Relaxed structures from a DFT study of Zn at the Σ3 (111)[1-10] symmetric tilt grain boundary in fcc Rh

They can include metastable forms and reference structures, such as a clean host or a free molecule. Learned potentials proposed many of the starting structures, and made any amorphous part.

A periodic cell (Rh143Zn), relaxed in r2SCAN with the first 12 atoms held:
144
Lattice="8.0623 4.6548 0 -8.0623 4.6548 0 0 0 26.3366" pbc="T T T"
Rh -0.672 1.163 0
Rh 2.016 1.164 0
Rh -4.703 3.491 0
Rh -2.016 3.491 0
Rh 0.672 3.491 0
Rh 3.359 3.491 0
Rh 6.047 3.491 0
Rh -3.359 5.818 0
Rh -0.672 5.818 0
Rh 2.016 5.818 0
Rh 4.703 5.818 0
Rh 0.672 8.146 0
Rh 0.672 0.389 2.201
Rh -3.359 2.717 2.201
Rh -0.671 2.717 2.201
Rh 2.016 2.717 2.201
Rh 4.704 2.716 2.199
Rh -4.702 5.045 2.199
Rh -2.016 5.045 2.2
Rh 0.672 5.044 2.201
Rh 3.36 5.044 2.201
Rh 6.047 5.044 2.201
Rh -0.671 7.372 2.201
Rh 2.016 7.372 2.201
Rh -2.015 1.943 4.388
Rh 0.672 1.943 4.388
Rh 3.361 1.942 4.389
Rh -6.047 4.27 4.39
Rh -3.359 4.271 4.389
Rh -0.67 4.269 4.39
Rh 2.016 4.27 4.388
Rh 4.703 4.271 4.39
Rh 7.392 4.27 4.389
Rh -2.015 6.597 4.388
Rh 0.673 6.598 4.389
Rh 3.36 6.597 4.388
Rh -0.671 1.169 6.584
Rh 2.017 1.167 6.583
Rh -4.702 3.496 6.583
Rh -2.014 3.496 6.583
Rh 0.676 3.494 6.59
Rh 3.361 3.496 6.583
Rh 6.047 3.496 6.583
Rh -3.358 5.823 6.59
Rh -0.671 5.822 6.583
Rh 2.017 5.823 6.584
Rh 4.705 5.826 6.59
Rh 0.671 8.149 6.591
Rh 0.675 0.397 8.783
Rh -3.358 2.716 8.775
Rh -0.673 2.721 8.782
Rh 2.013 2.723 8.775
Rh 4.705 2.72 8.784
Rh -4.7 5.049 8.784
Rh -2.014 5.049 8.784
Rh 3.36 5.045 8.782
Rh 6.05 5.045 8.782
Rh 0.672 5.051 8.782
Rh -0.665 7.378 8.775
Rh 2.021 7.376 8.783
Rh -2.017 1.946 10.97
Rh 0.675 1.948 10.971
Rh 3.362 1.944 10.972
Rh -6.04 4.276 10.971
Rh -3.358 4.274 10.972
Rh -0.676 4.276 10.971
Rh 2.016 4.27 10.97
Rh 4.704 4.266 10.971
Rh 7.393 4.27 10.971
Rh -2.014 6.6 10.971
Rh 0.672 6.602 10.971
Rh 3.364 6.6 10.971
Rh -0.671 1.17 13.169
Rh -4.708 3.5 13.169
Rh -2.01 3.5 13.168
Rh 0.673 3.495 13.168
Rh 3.366 3.5 13.168
Rh 6.041 3.5 13.168
Rh -6.046 5.817 13.169
Zn -3.359 5.824 13.168
Rh -0.672 5.817 13.168
Rh 2.017 5.824 13.169
Rh 4.703 5.825 13.168
Rh 0.671 8.151 13.169
Rh -2.016 1.946 15.367
Rh 0.676 1.948 15.366
Rh 3.362 1.945 15.366
Rh -6.039 4.276 15.366
Rh -3.357 4.274 15.366
Rh -0.675 4.276 15.365
Rh 2.017 4.271 15.367
Rh 4.705 4.266 15.365
Rh 7.394 4.27 15.366
Rh -2.014 6.6 15.365
Rh 0.672 6.603 15.366
Rh 3.365 6.6 15.366
Rh 0.676 0.396 17.554
Rh -3.358 2.716 17.562
Rh -0.673 2.721 17.554
Rh 2.013 2.723 17.563
Rh 4.705 2.72 17.553
Rh -4.7 5.049 17.553
Rh -2.014 5.049 17.553
Rh 3.36 5.045 17.554
Rh 6.05 5.045 17.555
Rh 0.672 5.051 17.555
Rh -0.665 7.378 17.562
Rh 2.021 7.376 17.554
Rh 0.676 3.494 19.746
Rh -3.357 5.823 19.747
Rh 4.705 5.826 19.746
Rh 0.67 8.149 19.746
Rh -0.67 1.168 19.753
Rh 2.018 1.168 19.754
Rh -4.702 3.496 19.754
Rh -2.013 3.497 19.754
Rh 3.362 3.496 19.754
Rh 6.047 3.496 19.754
Rh -0.67 5.822 19.754
Rh 2.017 5.823 19.753
Rh -2.014 1.943 21.948
Rh 0.674 1.944 21.948
Rh 3.361 1.943 21.948
Rh -6.046 4.27 21.947
Rh -3.358 4.271 21.948
Rh -0.669 4.27 21.947
Rh 2.017 4.271 21.948
Rh 4.705 4.272 21.947
Rh 7.393 4.27 21.948
Rh -2.014 6.598 21.948
Rh 0.673 6.598 21.948
Rh 3.361 6.598 21.948
Rh 0.672 0.389 24.135
Rh -3.359 2.717 24.135
Rh -0.672 2.717 24.135
Rh 2.016 2.717 24.135
Rh 4.703 2.716 24.137
Rh -4.702 5.044 24.137
Rh -2.016 5.044 24.137
Rh 0.672 5.044 24.135
Rh 3.359 5.044 24.135
Rh 6.047 5.044 24.135
Rh -0.672 7.372 24.136
Rh 2.015 7.371 24.135

A periodic cell (Rh143Zn), relaxed in r2SCAN with the first 12 atoms held:
144
Lattice="8.0623 4.6548 0 -8.0623 4.6548 0 0 0 26.3366" pbc="T T T"
Rh -0.672 1.163 0
Rh 2.016 1.164 0
Rh -4.703 3.491 0
Rh -2.016 3.491 0
Rh 0.672 3.491 0
Rh 3.359 3.491 0
Rh 6.047 3.491 0
Rh -3.359 5.818 0
Rh -0.672 5.818 0
Rh 2.016 5.818 0
Rh 4.703 5.818 0
Rh 0.672 8.146 0
Rh 0.673 0.389 2.2
Rh -3.358 2.717 2.2
Rh -0.672 2.717 2.2
Rh 2.016 2.717 2.2
Rh 4.704 2.717 2.201
Rh -4.704 5.044 2.201
Rh -2.015 5.045 2.201
Rh 0.674 5.044 2.201
Rh 3.36 5.044 2.2
Rh 6.048 5.046 2.201
Rh -0.672 7.372 2.201
Rh 2.016 7.372 2.2
Rh -2.015 1.946 4.395
Rh 0.672 1.943 4.387
Rh 3.359 1.942 4.385
Rh -6.049 4.268 4.394
Rh -3.36 4.27 4.385
Rh -0.67 4.27 4.385
Rh 2.019 4.268 4.395
Rh 4.704 4.271 4.385
Rh 7.39 4.271 4.385
Rh -2.015 6.597 4.39
Rh 0.673 6.596 4.385
Rh 3.36 6.597 4.387
Rh -0.669 1.164 6.585
Rh 2.019 1.171 6.586
Rh -4.698 3.496 6.586
Rh -2.015 3.492 6.579
Rh 0.669 3.497 6.586
Rh 3.357 3.497 6.579
Rh 6.048 3.494 6.584
Rh -3.356 5.824 6.584
Rh -0.672 5.824 6.584
Rh 2.014 5.826 6.586
Rh 4.703 5.819 6.586
Rh 0.676 8.152 6.578
Rh 0.677 0.393 8.783
Rh -3.355 2.719 8.783
Rh -0.673 2.719 8.783
Rh 2.017 2.724 8.783
Rh 4.703 2.722 8.775
Rh -2.014 5.046 8.775
Rh 3.358 5.047 8.783
Rh 6.049 5.042 8.787
Rh -4.696 5.051 8.786
Rh 0.669 5.052 8.787
Rh -0.668 7.377 8.774
Rh 2.018 7.379 8.783
Rh -2.015 1.946 10.971
Rh 0.673 1.946 10.969
Rh 3.368 1.946 10.969
Rh -6.046 4.273 10.97
Rh -3.354 4.279 10.969
Rh -0.675 4.279 10.969
Rh 2.017 4.272 10.971
Rh 4.707 4.266 10.969
Rh 7.388 4.267 10.969
Zn -2.014 6.6 10.97
Rh 0.667 6.6 10.969
Rh 3.361 6.6 10.969
Rh -0.674 1.17 13.168
Rh 2.017 1.167 13.168
Rh -4.704 3.499 13.168
Rh -2.016 3.498 13.164
Rh 0.674 3.499 13.168
Rh 3.361 3.495 13.164
Rh 6.048 3.496 13.168
Rh -3.359 5.824 13.169
Rh -0.672 5.825 13.168
Rh 2.015 5.822 13.168
Rh 4.706 5.824 13.168
Rh 0.671 8.151 13.165
Rh -2.012 1.947 15.369
Rh 0.676 1.947 15.368
Rh 3.362 1.946 15.369
Rh -6.044 4.273 15.369
Rh -3.356 4.273 15.369
Rh -0.669 4.273 15.368
Rh 2.019 4.273 15.369
Rh 4.705 4.274 15.368
Rh 7.394 4.274 15.368
Rh -2.012 6.601 15.352
Rh 0.676 6.601 15.368
Rh 3.363 6.601 15.368
Rh 0.673 0.393 17.554
Rh -3.357 2.722 17.554
Rh -0.669 2.721 17.554
Rh 2.018 2.721 17.554
Rh 4.706 2.72 17.555
Rh -4.701 5.048 17.557
Rh -2.013 5.05 17.555
Rh 0.674 5.049 17.557
Rh 3.362 5.048 17.554
Rh 6.049 5.048 17.557
Rh -0.671 7.375 17.555
Rh 2.017 7.375 17.554
Rh -0.67 1.169 19.752
Rh 2.018 1.169 19.752
Rh -4.701 3.496 19.752
Rh -2.013 3.496 19.751
Rh 0.674 3.496 19.751
Rh 3.362 3.496 19.751
Rh 6.049 3.496 19.752
Rh -3.357 5.824 19.752
Rh -0.67 5.824 19.752
Rh 2.018 5.823 19.752
Rh 4.705 5.824 19.751
Rh 0.674 8.151 19.751
Rh -2.013 1.944 21.947
Rh 0.674 1.944 21.947
Rh 3.362 1.943 21.949
Rh -6.045 4.271 21.948
Rh -3.357 4.271 21.949
Rh -0.67 4.271 21.949
Rh 2.018 4.271 21.947
Rh 4.705 4.271 21.949
Rh 7.393 4.271 21.949
Rh -2.014 6.598 21.948
Rh 0.674 6.598 21.949
Rh 3.362 6.598 21.947
Rh 0.672 0.39 24.136
Rh -3.359 2.717 24.136
Rh -0.671 2.717 24.136
Rh 2.016 2.717 24.136
Rh 4.704 2.717 24.136
Rh -4.703 5.044 24.136
Rh -2.015 5.045 24.136
Rh 0.672 5.044 24.136
Rh 3.36 5.044 24.135
Rh 6.047 5.044 24.136
Rh -0.671 7.372 24.136
Rh 2.016 7.372 24.136

A slab (Rh143Zn, net moment 6.7 μB), relaxed in r2SCAN with the first 12 atoms held:
144
Lattice="8.0623 4.6548 0 -8.0623 4.6548 0 0 0 37.06" pbc="T T F"
Rh -0.671 1.163 19.633
Rh -4.702 3.491 19.633
Rh -2.015 3.491 19.633
Rh 0.672 3.491 19.633
Rh 3.36 3.491 19.633
Rh 6.047 3.491 19.633
Rh -6.046 5.818 19.633
Rh -3.359 5.818 19.633
Rh -0.671 5.818 19.633
Rh 2.016 5.818 19.633
Rh 4.704 5.818 19.633
Rh 0.672 8.146 19.633
Zn -3.366 5.813 6.37
Rh -0.677 1.159 6.503
Rh -4.715 3.487 6.51
Rh -2.015 3.485 6.511
Rh 0.67 3.483 6.509
Rh 3.355 3.492 6.511
Rh 6.038 3.49 6.51
Rh -6.055 5.808 6.51
Rh -0.676 5.809 6.51
Rh 2.01 5.814 6.503
Rh 4.697 5.819 6.509
Rh 0.661 8.138 6.51
Rh -2.024 1.936 8.665
Rh 0.672 1.941 8.665
Rh -6.047 4.265 8.659
Rh -3.363 4.277 8.655
Rh -0.678 4.266 8.659
Rh 2.01 4.259 8.665
Rh 4.7 4.26 8.659
Rh -4.695 6.584 8.655
Rh -2.03 6.584 8.655
Rh 0.665 6.595 8.665
Rh 3.362 6.592 8.664
Rh -0.673 8.913 8.665
Rh 0.671 0.389 10.839
Rh -0.68 2.712 10.839
Rh 4.7 2.713 10.837
Rh -4.706 5.04 10.836
Rh -2.018 5.039 10.837
Rh 0.667 5.044 10.84
Rh 3.353 5.035 10.839
Rh 6.047 5.035 10.84
Rh 2.017 7.366 10.839
Rh -3.363 2.705 10.853
Rh 2.006 2.715 10.853
Rh -0.669 7.37 10.853
Rh -0.675 1.161 13.048
Rh -4.707 3.489 13.047
Rh -2.017 3.489 13.047
Rh 0.672 3.486 13.04
Rh 3.358 3.489 13.047
Rh 6.042 3.489 13.048
Rh -6.05 5.814 13.047
Rh -3.362 5.816 13.039
Rh -0.675 5.814 13.048
Rh 2.013 5.816 13.048
Rh 4.7 5.82 13.04
Rh 0.665 8.141 13.04
Rh -2.018 1.938 15.243
Rh 0.67 1.938 15.243
Rh -6.05 4.264 15.241
Rh -3.361 4.266 15.242
Rh -0.672 4.264 15.241
Rh 2.014 4.264 15.243
Rh 4.701 4.266 15.241
Rh -4.704 6.592 15.242
Rh -2.019 6.592 15.242
Rh 0.669 6.593 15.243
Rh 3.358 6.593 15.243
Rh -0.674 8.919 15.243
Rh 0.671 0.387 17.43
Rh -3.36 2.714 17.431
Rh -0.672 2.714 17.43
Rh 2.015 2.714 17.431
Rh -4.703 5.042 17.432
Rh -2.017 5.042 17.433
Rh 0.671 5.041 17.43
Rh 3.359 5.042 17.43
Rh 6.046 5.041 17.43
Rh -3.36 7.368 17.433
Rh -0.673 7.369 17.432
Rh 2.015 7.369 17.431
Rh 0.672 0.387 21.835
Rh -3.359 2.715 21.836
Rh -0.672 2.715 21.835
Rh 2.015 2.715 21.836
Rh 4.703 2.715 21.835
Rh -4.703 5.042 21.835
Rh -2.015 5.042 21.835
Rh 0.672 5.042 21.835
Rh 3.359 5.042 21.835
Rh 6.047 5.042 21.835
Rh -0.672 7.37 21.836
Rh 2.015 7.37 21.835
Rh -2.016 1.939 24.023
Rh 0.671 1.939 24.023
Rh 3.359 1.938 24.023
Rh -6.047 4.266 24.023
Rh -3.36 4.266 24.023
Rh -0.673 4.266 24.023
Rh 2.015 4.266 24.023
Rh 4.702 4.266 24.023
Rh 7.39 4.266 24.023
Rh -2.016 6.593 24.023
Rh 0.671 6.593 24.023
Rh 3.359 6.593 24.023
Rh -0.674 1.162 26.23
Rh 2.013 1.162 26.23
Rh -4.705 3.489 26.23
Rh -2.018 3.489 26.23
Rh 0.67 3.489 26.23
Rh 3.357 3.489 26.23
Rh 6.045 3.489 26.23
Rh -3.361 5.817 26.229
Rh -0.674 5.817 26.23
Rh 2.014 5.817 26.23
Rh 4.701 5.817 26.23
Rh 0.67 8.144 26.23
Rh 0.671 0.387 28.408
Rh -3.361 2.714 28.408
Rh -0.673 2.714 28.408
Rh 2.014 2.714 28.408
Rh 4.702 2.714 28.408
Rh -4.704 5.042 28.408
Rh -2.017 5.042 28.408
Rh 0.671 5.041 28.408
Rh 3.358 5.042 28.408
Rh 6.045 5.042 28.408
Rh -0.673 7.369 28.408
Rh 2.014 7.369 28.408
Rh -2.019 1.937 30.561
Rh 0.668 1.937 30.561
Rh 3.356 1.937 30.561
Rh -6.05 4.264 30.561
Rh -3.363 4.264 30.561
Rh -0.675 4.264 30.561
Rh 2.012 4.264 30.561
Rh 4.699 4.264 30.561
Rh 7.387 4.264 30.561
Rh -2.019 6.592 30.561
Rh 0.668 6.592 30.561
Rh 3.356 6.592 30.561

A slab (Rh143Zn, net moment 3.3 μB), relaxed in r2SCAN with the first 12 atoms held:
144
Lattice="8.0623 4.6548 0 -8.0623 4.6548 0 0 0 37.06" pbc="T T F"
Rh -0.671 1.163 19.633
Rh -4.702 3.491 19.633
Rh -2.015 3.491 19.633
Rh 0.672 3.491 19.633
Rh 3.36 3.491 19.633
Rh 6.047 3.491 19.633
Rh -6.046 5.818 19.633
Rh -3.359 5.818 19.633
Rh -0.671 5.818 19.633
Rh 2.016 5.818 19.633
Rh 4.704 5.818 19.633
Rh 0.672 8.146 19.633
Rh -0.678 1.16 6.509
Rh 2.01 1.16 6.509
Rh -4.709 3.487 6.509
Rh -2.022 3.487 6.509
Rh 0.666 3.487 6.509
Rh 3.353 3.487 6.509
Rh 6.041 3.487 6.509
Rh -3.365 5.814 6.509
Rh -0.678 5.814 6.509
Rh 2.01 5.814 6.509
Rh 4.697 5.814 6.509
Rh 0.666 8.142 6.509
Rh -2.019 1.937 8.662
Rh 0.669 1.937 8.662
Rh 3.356 1.937 8.662
Rh -6.05 4.264 8.662
Rh -3.362 4.264 8.662
Rh -0.675 4.264 8.662
Rh 2.013 4.264 8.662
Rh 4.7 4.264 8.662
Rh 7.387 4.264 8.662
Rh -2.019 6.592 8.662
Rh 0.669 6.592 8.662
Rh 3.356 6.592 8.662
Rh 0.668 0.385 10.84
Rh -3.363 2.713 10.84
Rh -0.675 2.713 10.84
Rh 2.012 2.713 10.84
Rh 4.699 2.713 10.84
Rh -4.707 5.04 10.84
Rh -2.019 5.04 10.84
Rh 0.668 5.04 10.84
Rh 3.356 5.04 10.84
Rh 6.043 5.04 10.84
Rh -0.676 7.367 10.84
Rh 2.012 7.367 10.84
Rh -0.675 1.161 13.046
Rh 2.012 1.161 13.045
Rh -4.706 3.488 13.045
Rh -2.019 3.489 13.046
Rh 0.668 3.489 13.046
Rh 3.356 3.488 13.046
Rh 6.043 3.489 13.046
Rh -3.363 5.816 13.046
Rh -0.675 5.816 13.046
Rh 2.012 5.816 13.046
Rh 4.7 5.816 13.046
Rh 0.669 8.143 13.046
Rh -2.018 1.938 15.243
Rh 0.67 1.938 15.243
Rh 3.357 1.938 15.242
Rh -6.049 4.265 15.242
Rh -3.361 4.265 15.242
Rh -0.674 4.265 15.243
Rh 2.013 4.265 15.243
Rh 4.701 4.265 15.243
Rh 7.388 4.265 15.242
Rh -2.018 6.592 15.243
Rh 0.67 6.592 15.243
Rh 3.357 6.593 15.243
Rh 0.671 0.387 17.43
Rh -3.36 2.714 17.43
Rh -0.672 2.714 17.432
Rh 2.015 2.714 17.431
Rh 4.702 2.714 17.431
Rh -4.704 5.042 17.432
Rh -2.016 5.042 17.431
Rh 0.671 5.042 17.433
Rh 3.359 5.042 17.432
Rh 6.046 5.042 17.433
Rh -0.673 7.369 17.432
Rh 2.015 7.369 17.431
Rh -3.357 2.715 21.831
Rh -0.668 2.713 21.842
Rh 2.017 2.716 21.831
Rh 4.702 2.716 21.831
Rh -7.39 5.041 21.831
Rh -4.702 5.043 21.837
Rh -2.014 5.041 21.831
Rh 0.672 5.043 21.835
Rh 3.36 5.047 21.842
Rh 6.047 5.042 21.835
Rh -0.675 7.368 21.841
Rh 2.015 7.37 21.831
Rh -2.02 1.94 24.023
Rh 0.668 1.94 24.018
Rh -6.045 4.267 24.023
Rh -3.362 4.267 24.023
Rh -0.675 4.269 24.023
Rh 2.014 4.262 24.023
Rh 4.704 4.262 24.023
Rh 7.393 4.269 24.023
Rh -4.703 6.591 24.023
Rh -2.014 6.595 24.018
Rh 0.676 6.594 24.023
Rh 3.358 6.59 24.018
Rh -0.676 1.164 26.232
Rh 2.01 1.165 26.221
Rh -4.704 3.484 26.221
Rh -2.025 3.494 26.233
Rh 0.667 3.491 26.232
Rh 3.357 3.481 26.233
Rh -3.356 5.82 26.22
Rh -0.671 5.819 26.232
Rh 2.015 5.814 26.232
Rh 4.701 5.814 26.232
Rh -2.014 8.145 26.232
Rh 0.677 8.148 26.233
Rh -3.367 2.723 28.41
Rh -0.676 2.716 28.405
Rh 2.019 2.704 28.41
Rh -7.38 5.043 28.409
Zn -4.704 5.041 28.398
Rh -2.028 5.043 28.409
Rh 0.671 5.041 28.407
Rh 3.358 5.038 28.405
Rh 6.046 5.042 28.407
Rh -3.365 7.358 28.409
Rh -0.67 7.37 28.406
Rh 2.021 7.378 28.409
Rh -6.041 4.269 30.546
Rh -3.371 4.271 30.546
Rh -4.705 6.581 30.546
Rh -2.018 1.938 30.554
Rh 0.67 1.937 30.551
Rh -0.676 4.266 30.554
Rh 2.013 4.264 30.554
Rh 4.7 4.263 30.553
Rh 7.389 4.265 30.555
Rh -2.019 6.592 30.552
Rh 0.67 6.593 30.555
Rh 3.357 6.593 30.551
